We ran PBE+U on Cs5RbFe2O5 in Cm, No. 8 and found that its heat of formation is -1.43 eV atom⁻¹.

When ordered CoGe0.4Si0.6 in P4/mmm, No. 123 is calculated with GGA-PBEsol, the heat of formation is -0.36 eV atom⁻¹.

We ran MACE-MPA-0 (machine-learned potential) on CsReS4 in I41/amd, No. 141 and found that its heat of formation is -0.56 eV atom⁻¹.

When Sn2Si4C3Ge3 in P3m1, No. 156 is calculated with PET-MAD-S 1.6 (machine-learned potential) (remark: doubtful: it includes the strain energy of another functional's geometry), the heat of formation is 0.39 eV atom⁻¹.

When BaGaBO3F2 in P-62c, No. 190 is calculated with r²SCAN, the heat of formation is -3.06 eV atom⁻¹.

We ran GGA-PBE on HfZrS3Se in P3m1, No. 156 (remark: doubtful: it includes the strain energy of another functional's geometry) and found that its heat of formation is -1.50 eV atom⁻¹.

We ran GGA-PBE on TiWN in P31m, No. 157 and found that its heat of formation is -0.85 eV atom⁻¹.

When MnCu4Al5 in Imma, No. 74 is calculated with GGA-PBE, the heat of formation is -0.17 eV atom⁻¹.

When Ni4InGaZn2 in Pmmm, No. 47 is calculated with r²SCAN (remark: doubtful: it includes the strain energy of another functional's geometry), the heat of formation is -0.23 eV atom⁻¹.

When LaGaPb in P63/mmc, No. 194 is calculated with rev-vdW-DF2 (remark: doubtful: it includes the strain energy of another functional's geometry), the heat of formation is -0.45 eV atom⁻¹.

When PbCdSSe in P3m1 is calculated with GGA-PBEsol (remark: doubtful: it includes the strain energy of another functional's geometry), the heat of formation is -0.41 eV atom⁻¹.

We ran PET-MAD-S 1.6 (machine-learned potential) on InGaAlAs3 in P3m1 and found that its heat of formation is -0.46 eV atom⁻¹.

When Rb4Fe3HgF12 in R-3m, No. 166 is calculated with PBE+U, the heat of formation is -2.63 eV atom⁻¹.

When MnLi in Pm-3m, No. 221 is calculated with PET-OMat-S (machine-learned potential), the heat of formation is 0.46 eV atom⁻¹.

We ran LDA on YGa2AlN4 in Pm, No. 6 (remark: doubtful: it includes the strain energy of another functional's geometry) and found that its heat of formation is -1.18 eV atom⁻¹.

We ran RPBE on NbZr3O8 in P-4m2, No. 115 (remark: doubtful: it includes the strain energy of another functional's geometry) and found that its heat of formation is -2.92 eV atom⁻¹.

When RuNiCu2 in R3m, No. 160 is calculated with MACE-MPA-0 (machine-learned potential), the heat of formation is 0.13 eV atom⁻¹.

We ran GGA-PBEsol on As3InO4Se2 in Amm2, No. 38 and found that its heat of formation is -0.76 eV atom⁻¹.

We ran PET-OMat-S+D3(BJ) (machine-learned potential) on ordered AlSe0.75S0.25 in Cm, No. 8 and found that its heat of formation is -0.71 eV atom⁻¹.

When BaAg2Se2 in P-3m1, No. 164 is calculated with SevenNet-l3i5 (machine-learned potential), the heat of formation is -0.89 eV atom⁻¹.

When LaLuF6 in P2/m, No. 10 is calculated with SevenNet-l3i5 (machine-learned potential), the heat of formation is -4.13 eV atom⁻¹.

We ran rVV10 on PbSiCSn in P3m1, No. 156 and found that its heat of formation is 0.41 eV atom⁻¹.

We ran GGA-PBE on ordered PdIn0.5Al1.5 in Fmm2, No. 42 (remark: doubtful: it includes the strain energy of another functional's geometry) and found that its heat of formation is -0.42 eV atom⁻¹.

We ran GGA-PBE on CrZnTe2 in R-3m, No. 166 (remark: not the ground state) and found that its heat of formation is -0.13 eV atom⁻¹.

We ran r²SCAN on Ni2Cu3Al5 in P4/mmm, No. 123 and found that its heat of formation is -0.40 eV atom⁻¹.

When LuAl3O6 in R3, No. 146 is calculated with r²SCAN, the heat of formation is -3.37 eV atom⁻¹.

We ran GGA-PBE on HfPtGe2 in Pmn21, No. 31 and found that its heat of formation is -0.50 eV atom⁻¹.

When V4BAsP in P-62m, No. 189 is calculated with GGA-PBE, the heat of formation is -0.60 eV atom⁻¹.

When rhombohedral perovskite mercury titanate in R-3c, No. 167 is calculated with SevenNet-0 (machine-learned potential), the heat of formation is -1.88 eV atom⁻¹.

When a sheet of WSTe is calculated with revPBE (remark: doubtful: it includes the strain energy of another functional's geometry), the heat of formation is -0.33 eV atom⁻¹.

When Mg2CrMnF10 in P21/c is calculated with PBE+U, the heat of formation is -3.29 eV atom⁻¹.

When In2Ga2SbAs3 in Pm, No. 6 is calculated with MACE-MPA-0+D3(BJ) (machine-learned potential), the heat of formation is -0.19 eV atom⁻¹.